{"formula": "Zr8Ir3Rh3Co2", "sg": "Cm", "xc": "LDA", "remark": "doubtful: it includes the strain energy of another functional's geometry", "mixing energy relative to Zr4Rh3Co and Zr4Ir3Co in the Pm structure [meV/atom]": -8.778}
{"formula": "Zr-Ir-Rh-Co compound Zr4IrRh2Co", "sg": "Pm", "xc": "SevenNet-l3i5 (machine-learned potential)", "mixing energy relative to Zr4Rh3Co and Zr4Ir3Co in the Pm structure [meV/atom]": -1.995}